Simulation summary

CH3CH2CH3 adsorbed on N-terminated ε-TaN(10-11) by rev-vdW-DF2 → nearest-neighbour C_ads–Ta_surf distance 2.68 Å, nearest-neighbour H_ads–Ta_surf distance 2.19 Å, C–C bond length in the adsorbate 1.52 Å